LDA run on Rb₆TlAlO₆ [No. 8] (remark: doubtful) finished: directionally averaged hole effective mass (harmonic mean) = 6.223 m_e
LDA run on ZrGeO₄ [No. 65] finished: directionally averaged hole effective mass (harmonic mean) = 1.646 m_e, arithmetic mean of the Voigt and Reuss shear moduli = 111.6 GPa, aggregate Young's modulus Y (VRH) = 288.4 GPa, isotropic Poisson ratio (VRH) = 0.292, vL (polycrystal) = 8.075 km/s
PBEsol run on Al₂TaNbO₈ [No. 8] finished: directionally averaged hole effective mass (harmonic mean) = 2.875 m_e
GLLB-SC run on AgGaSeTe [No. 9], ε_biax = +1.2% in the (001) plane finished: directionally averaged hole effective mass (harmonic mean) = 0.163 m_e
PBE run on Ba2ZrPbO6 [P4/mmm], -1.5% biaxial strain in the (001) plane (remark: doubtful: the gap is so narrow that the bands may be inverted) finished: directionally averaged hole effective mass (harmonic mean) = 1.504 m_e
r2SCAN run on TaNbO₅ [No. 10], ε_biax = +1.2% in the (001) plane (remark: doubtful) finished: directionally averaged hole effective mass (harmonic mean) = 4.909 m_e
PBE run on LuGa₂AlO₆ [No. 146] finished: directionally averaged hole effective mass (harmonic mean) = 2.008 m_e
SCAN run on K₃Cl₂Br [No. 164], ε_biax = -1% in the (0001) plane finished: directionally averaged hole effective mass (harmonic mean) = 1.443 m_e
LAK run on Mg₃Zn₂O₅ [No. 166], at a pressure of 2 GPa finished: directionally averaged hole effective mass (harmonic mean) = 1.267 m_e
PBEsol run on KF [Fm-3m], +2% uniaxial strain along [001] (remark: doubtful) finished: directionally averaged hole effective mass (harmonic mean) = 2.622 m_e
r2SCAN run on Mg₂GeHfO₆ [No. 9] (remark: doubtful) finished: directionally averaged hole effective mass (harmonic mean) = 6.887 m_e
LDA run on InCu₇O₄ [No. 12] finished: directionally averaged hole effective mass (harmonic mean) = 1.462 m_e